First-principles data

Al4 La5 Mg4 [I4/m, #87] was studied in DFT-r2SCAN, where its states at the Fermi level equals 0.70 per eV per atom.